First-principles data

Q: What does DFT-r2SCAN give for LiTiBO4 (I-4)?
A: The ρ is 2.86 g/cm3 and the cohesion energy is 6.21 eV per atom.

Q: What does DFT-HSE06 give for Ca3Ge2Mg3S8 (R3m, no. 160)?
A: The calculated smallest direct gap is 1.23 eV, the ρ is 3.01 g/cm3 and the E_compound − E_competing phases is 67 meV per atom.

Q: What does r2SCAN+rVV10 give for Bi3LiS5 (C2/m, no. 12)?
A: The ε_s is 108.2.

Task: estimate the r2SCAN+rVV10, averaged at 300 K result for Tl4Ba3S5 (P-3m1).
Answer: mean hole effective mass m_h* 0.86 m₀